Simulation summary

orthorhombic Mg₃Sn₅O₈ (space group Cmm2, no. 35), sheet, 1L nanosheet / r²SCAN+D3(BJ) (remark: doubtful) / E_vac − E_CBM: 2.82 eV
scheelite-type BaWO₄, bismuth substituting for tungsten, 1 of 4 replaced / r2SCAN meta-GGA / unit cell dimension a: 5.712 Å / length of lattice vector c: 12.54 Å / average of the 4 shortest interatomic distances from the doping site: 2.002 Å / relative change in mean atomic volume: 1.219 %
rhombohedral Sc₄Cu₂ZnAl (space group R3̄m, no. 166) / r2SCAN meta-GGA / formation energy from the elements: -0.36 eV atom⁻¹
hexagonal Na₆AsBi(112̄0) surface (space group P6̄m2, no. 187), 10.5 Å thick / optPBE-vdW / E_vac − E_CBM: 3.37 eV